According to r2SCAN, an additional S atom in a-Ta$_2$N (single model, ground-state site, Ta neighbours (2.51, 2.52, 2.52, 2.56, 2.61 Å), ZPE not included) (remark: not checked against measurements; a most stable site has a host atom moved to another place, and a lower one may have been missed; a learned potential made the glass) has a lowest site solution energy per atom referenced to gaseous S$_2$ in its triplet state of -3.37 eV.
At the PBEsol on rescaled r2SCAN geometries level, an additional N atom in a-Ta$_{50}$C$_{25}$N$_{25}$ (average over simulation cells, zero-point energy not included) (remark: not checked against measurements; a most stable site has a host atom moved to another place, and a lower one may have been missed; a cell of the glass isn't fully settled; a learned potential made the glass) shows an energy change per atom on dissolving from N$_2$ gas into the most stable site of -2.07 eV.
According to PBEsol on rescaled r2SCAN geometries, an additional N atom in a-Ru$_{80}$P$_{20}$ (one simulation cell, energetically preferred site, four Ru atoms at 1.94, 1.97, 2.00 and 2.02 Å, ZPE neglected) (remark: not checked against measurements; a learned potential made the glass) has an energy change per atom on dissolving from N$_2$ gas into the most stable site of 0.09 eV.
At the RPBE on rescaled r2SCAN geometries level, an additional O atom in a-Cu$_{50}$Zr$_{50}$ (one periodic cell, energetically preferred site, d(Zr) = 2.19, 2.23, 2.27, 2.30, 2.41, 2.46 Å, ZPE-uncorrected) (remark: not checked against measurements; a learned potential made the glass) shows a lowest site solution energy per atom referenced to gaseous O$_2$ in its triplet state of -4.95 eV.
According to r2SCAN, an additional C atom in a-W$_4$N (one periodic cell, energetically preferred site, d(W) = 2.05, 2.06, 2.15, 2.17, 2.31, 2.36 Å, ZPE-uncorrected) (remark: not checked against measurements; the glass itself settled at a site, which makes this unsure; a cell of the glass isn't fully settled; a most stable site has a host atom moved to another place, and a lower one may have been missed; a learned potential made the glass) has a solution energy at the most stable site per atom, relative to diamond of -0.69 eV.
At the r2SCAN level, an additional Cl atom in a-Ru$_{72}$B$_{28}$ (single model, ground-state site, Ru neighbours (2.24, 2.27, 2.30, 2.39, 2.68 Å), ZPE not included) (remark: not checked against measurements; a most stable site has a host atom moved to another place, and a lower one may have been missed; a learned potential made the glass) shows an energy change per atom on dissolving from Cl$_2$ gas into the most stable site of 1.72 eV.
According to PBEsol on rescaled r2SCAN geometries, an additional Br atom in a-MoN (in one cell, at the most stable site, with nearby atoms Mo 2.49, Mo 2.54, Mo 2.57, N 2.64, Mo 2.81, N 2.83, N 2.83, N 2.86 Å away, without zero-point energy) (remark: not checked against measurements; the glass itself settled at a site, which makes this unsure; a most stable site has a host atom moved to another place, and a lower one may have been missed; a learned potential made the glass) has an energy change per atom on dissolving from Br$_2$ gas into the most stable site of 0.01 eV.
According to RPBE on rescaled r2SCAN geometries, an additional C atom in a-Ti$_{47}$N$_{33}$O$_{20}$ (one periodic cell, energetically preferred site, d(Ti) = 2.04, 2.08, 2.11, 2.13, 2.18, 2.29 Å, ZPE-uncorrected) (remark: not checked against measurements; a site's energy may be too low, if the glass itself settled; a most stable site has a host atom moved to another place, and a lower one may have been missed; a learned potential made the glass) has a solution energy at the most stable site per atom, relative to diamond of -0.80 eV.
According to PBEsol on rescaled r2SCAN geometries, an additional F atom in a-W$_4$N (single-cell value, strongest binding site, W neighbor distances 2.12/2.17/2.28 Å, w/o ZPE) (remark: not checked against measurements; a cell of the glass isn't fully settled; a learned potential made the glass) has an energy change per atom on dissolving from F$_2$ gas into the most stable site of -2.53 eV.